DFT results

Calculations on the reaction Ti-O + H2 → Ti-H + H-O of one molecule with one Ti-O bond in a-SrTiO3 (at one 1.84 Å bond picked for a low product, with the attacked Ti bonded to 5 O, and the leaving O to 1 Ti and 4 Sr at angles of 89°, 95°, 105° and 159° to the bond, in the product) with r2SCAN+rVV10 (remark: a learned potential made the glass; other bonds change too; reducing the cations instead may be far more favourable; the attacked bond doesn't fully break) yield a partial charge of the attacked titanium from Bader analysis of 2.23 e, a net atomic charge of the leaving O from Bader analysis of -1.37 e, a QTAIM charge of the molecule's attacking H atom of -0.66 e and a Bader charge on the transferred H atom of 0.59 e.